- Cu3Ni9Ta4 [Pmm2]: PBEsol density 12.35 g cm⁻³, formation energy ΔEcp relative to the most competing phases 20 meV per atom, density of states at the Fermi energy 0.47 per eV per atom
- monoclinic gallium(II) telluride [C2/m]: r2SCAN+rVV10 density 5.40 g cm⁻³, formation energy ΔEcp relative to the most competing phases -87 meV per atom, cohesive energy per atom 3.17 eV per atom; vs lab value: density 5.44 g/cm³ (monoclinic)
- ScAsS [Pnma]: r2SCAN+rVV10 density 4.67 g cm⁻³, formation energy ΔEcp relative to the most competing phases 24 meV per atom, cohesive energy per atom 5.01 eV per atom, density of states at the Fermi energy 0.01 per eV per atom
- Ba16Cu15InO24 [Cm], no spin: r2SCANh density 5.07 g cm⁻³
- Al2PdSr2 [C2/c]: r2SCAN density 4.12 g cm⁻³, formation energy ΔEcp relative to the most competing phases 36 meV per atom, cohesive energy per atom 3.47 eV per atom, density of states at the Fermi energy 0.48 per eV per atom
- GeNbSe6 [P-1]: r2SCAN+rVV10 density 5.67 g cm⁻³, formation energy ΔEcp relative to the most competing phases 96 meV per atom, cohesive energy per atom 3.80 eV per atom
- C4CaMg3O12 [R32]: r2SCAN density 2.89 g cm⁻³, formation energy ΔEcp relative to the most competing phases 5 meV per atom, cohesive energy per atom 5.85 eV per atom; vs lab value: density 2.88 g/cm³ (huntite, 299 K, X-ray)
- Zn2GaPN4 [I-4]: r2SCAN density 5.63 g cm⁻³, formation energy ΔEcp relative to the most competing phases 12 meV per atom, cohesive energy per atom 4.14 eV per atom
- CrB-type YCo [Cmcm]: r2SCAN density 5.87 g cm⁻³, formation energy ΔEcp relative to the most competing phases 17 meV per atom, cohesive energy per atom 4.52 eV per atom, density of states at the Fermi energy 0.26 per eV per atom
- NiNb2O6 [P42/mnm]: r2SCAN+U density 5.55 g cm⁻³, formation energy ΔEcp relative to the most competing phases 30 meV per atom
- inverse spinel Mn2FeO4 [Imma]: r2SCAN density 5.00 g cm⁻³, formation energy ΔEcp relative to the most competing phases 19 meV per atom, cohesive energy per atom 5.13 eV per atom, density of states at the Fermi energy 0.06 per eV per atom
- CoSn [P6/mmm]: r2SCAN density 8.62 g cm⁻³, cohesive energy per atom 3.94 eV per atom, density of states at the Fermi energy 0.507 per eV per atom